Ti4O [Pm-3m]
functional: r2SCAN+SOC
cell volume per atom: 14.3 Å^3/atom